Calculated properties

## orthorhombic Cr₂RhIr (Pmm2)
DFT (r2SCAN) results
electric field gradient V_zz at Ir: -12.3 ×10²¹ V/m²
EFG asymmetry (Ir): 0.09
Ir quadrupolar coupling magnitude: 242 MHz
maximum iridium nuclear quadrupole resonance (NQR) frequency: 121 MHz

## orthorhombic Ba₂AuUS₅ (Cmc2₁)
r²SCAN+rVV10 results
electric field gradient V_zz at Au: 30.1 ×10²¹ V/m²
EFG asymmetry (Au): 0.77
Au quadrupolar coupling magnitude: 399 MHz
maximum gold nuclear quadrupole resonance (NQR) frequency: 218 MHz

## monoclinic Cr₃Pd₂ (C2/m)
DFT (r2SCAN) results
electric field gradient V_zz at Pd: -3.73 ×10²¹ V/m²
EFG asymmetry (Pd): 0.98
Pd quadrupolar coupling magnitude: 59.6 MHz
maximum palladium nuclear quadrupole resonance (NQR) frequency: 15.8 MHz

## hexagonal V₄AuSnC₂ (P6̄m2)
DFT (r2SCAN) results
electric field gradient V_zz at C: 0.11 ×10²¹ V/m²
EFG asymmetry (C): 0.31

## monoclinic SnIrTe₄ (C2/m)
r²SCAN+rVV10 results
electric field gradient V_zz at Ir: 7.27 ×10²¹ V/m²
EFG asymmetry (Ir): 0.32
Ir quadrupolar coupling magnitude: 144 MHz
maximum iridium nuclear quadrupole resonance (NQR) frequency: 72.9 MHz

## HgV2(P2O7)2 (P-1)
r²SCAN+U results
electric field gradient V_zz at Hg: -47.3 ×10²¹ V/m²
EFG asymmetry (Hg): 0.45
Hg quadrupolar coupling magnitude: 442 MHz
maximum mercury nuclear quadrupole resonance (NQR) frequency: 228 MHz

## tetragonal Er₅Au₂Sb (I4/mcm)
DFT (r2SCAN) results
electric field gradient V_zz at Au: -17.5 ×10²¹ V/m²
EFG asymmetry (Au): 0.65
Au quadrupolar coupling magnitude: 232 MHz
maximum gold nuclear quadrupole resonance (NQR) frequency: 124 MHz

## tetragonal Mg₂Au₂Sb (P4/mbm)
DFT (r2SCAN) results
electric field gradient V_zz at Au: -10.9 ×10²¹ V/m²
EFG asymmetry (Au): 0.21

## triclinic Pd₂Ag₆Au₃ (P1̄)
DFT (r2SCAN) results
electric field gradient V_zz at Pd: 1.31 ×10²¹ V/m²
EFG asymmetry (Pd): 0.52
Pd quadrupolar coupling magnitude: 20.9 MHz
maximum palladium nuclear quadrupole resonance (NQR) frequency: 5.98 MHz

## tetragonal LaScAu (P4/nmm)
DFT (r2SCAN) results
electric field gradient V_zz at Au: 11.9 ×10²¹ V/m²
EFG asymmetry (Au): 0.00
Au quadrupolar coupling magnitude: 157 MHz
maximum gold nuclear quadrupole resonance (NQR) frequency: 78.7 MHz

## orthorhombic La₂PtAl (Amm2)
DFT (r2SCAN) results
electric field gradient V_zz at Pt: -26.3 ×10²¹ V/m²
EFG asymmetry (Pt): 0.67

## tetragonal CoRh₂Pt (P4/mmm)
DFT (r2SCAN) results
electric field gradient V_zz at Pt: -2.25 ×10²¹ V/m²
EFG asymmetry (Pt): 0.00

## Ba2AuZn6Ga (C2/m)
DFT (r2SCAN) results
electric field gradient V_zz at Au: 8.51 ×10²¹ V/m²
EFG asymmetry (Au): 0.83

## orthorhombic NiIrO₄ (Cmmm)
r²SCAN+U results
electric field gradient V_zz at Ir: 29.0 ×10²¹ V/m²
EFG asymmetry (Ir): 0.94

## tetragonal Zr₅Co₂Au (I4/mcm)
DFT (r2SCAN) results
electric field gradient V_zz at Au: 4.20 ×10²¹ V/m²
EFG asymmetry (Au): 0.00

## orthorhombic Au₂CuSi (Imm2)
DFT (r2SCAN) results
electric field gradient V_zz at Au: -19.0 ×10²¹ V/m²
EFG asymmetry (Au): 0.21
Au quadrupolar coupling magnitude: 251 MHz
maximum gold nuclear quadrupole resonance (NQR) frequency: 126 MHz
EFG asymmetry (Cu): 0.17

## hexagonal Ca₂AgAuP₂ (P6̄m2)
DFT (r2SCAN) results
electric field gradient V_zz at Au: 50.0 ×10²¹ V/m²
EFG asymmetry (Au): 0.00
Au quadrupolar coupling magnitude: 661 MHz

## tetragonal MgRhAu₂ (P4/mmm)
DFT (r2SCAN) results
electric field gradient V_zz at Au: 15.2 ×10²¹ V/m²
EFG asymmetry (Au): 0.36
Au quadrupolar coupling magnitude: 202 MHz
maximum gold nuclear quadrupole resonance (NQR) frequency: 103 MHz

## orthorhombic ZrPtZn (Pnma)
DFT (r2SCAN) results
electric field gradient V_zz at Pt: 25.1 ×10²¹ V/m²
EFG asymmetry (Pt): 0.49

## hexagonal Sc₅Pt₃ (P6₃/mcm)
DFT (r2SCAN) results
electric field gradient V_zz at Pt: 2.34 ×10²¹ V/m²
EFG asymmetry (Pt): 0.94

## rhombohedral Ba₂Au₆ZnGa (R3̄m)
DFT (r2SCAN) results
electric field gradient V_zz at Au: -23.2 ×10²¹ V/m²
EFG asymmetry (Au): 0.39

## Cs2OsO3 (P63/mmc)
r²SCAN+rVV10 results
electric field gradient V_zz at Os: 7.78 ×10²¹ V/m²
EFG asymmetry (Os): 0.00
Os quadrupolar coupling magnitude: 162 MHz
maximum osmium nuclear quadrupole resonance (NQR) frequency: 80.9 MHz

## monoclinic Ba₃PtIn (C2/m)
DFT (r2SCAN) results
electric field gradient V_zz at Pt: -5.00 ×10²¹ V/m²
EFG asymmetry (Pt): 0.79

## orthorhombic Mn₂AuGe₂ (Pmma)
DFT (r2SCAN) results
electric field gradient V_zz at Au: 17.4 ×10²¹ V/m²
EFG asymmetry (Au): 0.95
Au quadrupolar coupling magnitude: 230 MHz
maximum gold nuclear quadrupole resonance (NQR) frequency: 131 MHz